First-principles data

Crystal; Space group; System; Functional; Frequency at which the normalised accumulated lattice thermal conductivity for 100 nm crystallites reaches 50% [1/cm]; Frequency at which the normalised accumulated lattice thermal conductivity for 100 nm crystallites reaches 90% [1/cm]
tetragonal ZnInGaTe4; I-4; at 600 K; r2SCAN+rVV10; 34; 63
rhombohedral CaZrO3; R-3; at 600 K; DFT (r2SCAN); 90; 241
tetragonal CdZnO2; P-4m2; at 300 K; DFT (r2SCAN); 78; 164
orthorhombic CdVO3; Pnma; at 600 K; r2SCAN+U; 65; 566
tetragonal SrCaFe2As2F2; P4mm; at 600 K; DFT (r2SCAN); 72; 216
rhombohedral Mg2FeNbO6; R3; at 300 K; r2SCAN+U; 104; 239
monoclinic MgSiAsP; Cc; at 300 K; DFT (r2SCAN); 83; 178
HfZrON2; I4mm; at 600 K; DFT (r2SCAN); 82; 480